{"compound": "Be2BO3F", "space_group": "R-3c, no. 167", "system": "N_O, 1/18 substitution", "method": "HSE", "calculated widest gap near the Fermi level [eV]": 3.791, "calculated gap between filled and empty levels [eV]": 3.746, "net spin moment of the cell [μB]": 1, "largest spin moment on one atom [μB]": 0.492}
{"compound": "In4AlN5", "space_group": "Cm", "system": "neutral N vacancy (site 4 of 5), 30-atom cell", "method": "r²SCAN", "calculated widest gap near the Fermi level [eV]": 1.526, "calculated gap between filled and empty levels [eV]": 0.000}